Calculated properties

compound & case & method & remark & Δγ$_{GB}$ (specific resistance change from the clean GB) [fΩ m²] & areal resistance [fΩ m²] & electron reflection coefficient R (mean) [%] & Landauer conductance per unit area [×10¹⁵ S/m²] \\
\hline
Ta at the Σ5 [001] symmetric tilt grain boundary with (210) boundary plane in fcc Ir & substituting for Ir, 3.03 solute atoms per nm² & PBEsol + Landauer transport & the same calculation in r2SCAN missed its lab check on pure metals' clean boundaries; may not be converged & 0.206 & 0.653 & 57.4 & 0.8784 \\